{"compound": "Ag2Cu3NiSn2 intermetallic", "space_group": "Pm, no. 6", "system": "neutral Cu on the Ag site (Cu_Ag) (next to 2 Ag, 6 Cu and 4 Sn), 32-atom supercell, elemental reference states", "method": "PET-OMat-S (machine-learned potential)", "formation energy E_f [eV]": -0.2}